First-principles data

r2SCAN+D3(BJ) run on ordered AlTeCl₀.₅I₀.₅ (Cm), neutral vacant Cl site, 36-atom host supercell, chemical potentials taken from the elemental phases finished: formation energy = 3.7 eV